| crystal | space group | functional | remark | E − E(P6222) [meV/atom] |
|---|---|---|---|---|
| tetragonal WSi2 | I4/mmm | rSCAN | doubtful: it includes the strain energy of another functional's geometry | -61.28 |
| rutile SnO2 | P42/mnm | r2SCAN+D3(BJ) | doubtful: it includes the strain energy of another functional's geometry | -579.0 |
| low quartz (silicon(IV) oxide) | - | PW91 | doubtful: it includes the strain energy of another functional's geometry | -3.58 |
| quartz-type germanium(IV) oxide | - | rigid-ion Morse (force field) | - | -0.40 |